We ran r2SCAN meta-GGA on Ca1 O5 Sr1 W1 (P1) and found that its mean atomic volume is 16 Å3/atom.